Calculated properties

tetragonal CuAl5 in P4/mmm
functional: anisotropic Eliashberg theory in PBEsol
superconducting temperature by anisotropic Eliashberg theory: 0.6 K

tetragonal Sc4ZrN4 in I4/m
functional: anisotropic Eliashberg theory in PBEsol
superconducting temperature by anisotropic Eliashberg theory: 0.0 K

cubic Sc4RuAl3 in Im-3m
functional: anisotropic Eliashberg theory in PBEsol
superconducting temperature by anisotropic Eliashberg theory: 12.5 K

La6In2O in Fm-3m
functional: anisotropic Eliashberg theory in PBEsol
superconducting temperature by anisotropic Eliashberg theory: 6.6 K

orthorhombic NbRhP in Pnma
functional: anisotropic Eliashberg theory in PBEsol
superconducting temperature by anisotropic Eliashberg theory: 7.6 K
experiment: superconducting temperature 4.08 K (C37 (Co2Si type))

hexagonal Er3Ni2Ga4 in P-6
functional: anisotropic Eliashberg theory in PBEsol
superconducting temperature by anisotropic Eliashberg theory: 0.3 K

tetragonal Mg2TiIn4 in I4/mmm
functional: anisotropic Eliashberg theory in PBEsol
superconducting temperature by anisotropic Eliashberg theory: 0.0 K

LaPt3Si in P4mm
functional: anisotropic Eliashberg theory in PBEsol
superconducting temperature by anisotropic Eliashberg theory: 1.2 K
experiment: superconducting temperature 0.6 K